Simulation summary

We ran r2SCAN on the 24 Zn atoms in amorphous In-Ga-Zn oxide (In:Ga:Zn = 5:1:3) (defect-free, quenched sample 5) (remark: such values missed their lab check; a learned potential made the glass) and found that its average magnitude of the ⁶⁷Zn quadrupole coupling constant C_Q over all Zn atoms is 20.2 MHz, its average absolute ⁶⁷Zn NQCC (C_Q) across the 17 sites bonded to 4 O atoms is 21.0 MHz and its average absolute ⁶⁷Zn NQCC (C_Q) across the 7 sites bonded to 5 O atoms is 18.3 MHz. We ran HSE06 on r²SCAN geometries on the 60 Zn atoms in amorphous ternary oxide containing gallium and zinc in a mole ratio of 1 to 5 (defect-free, quenched sample 4) (remark: such values missed their lab check; a learned potential made the glass) and found that its average magnitude of the ⁶⁷Zn quadrupole coupling constant C_Q over all Zn atoms is 23.3 MHz, its average absolute ⁶⁷Zn NQCC (C_Q) across the 4 sites bonded to 3 O atoms is 54.3 MHz, its average absolute ⁶⁷Zn NQCC (C_Q) across the 53 sites bonded to 4 O atoms is 20.9 MHz and its average absolute ⁶⁷Zn NQCC (C_Q) across the 3 sites bonded to 5 O atoms is 24.7 MHz.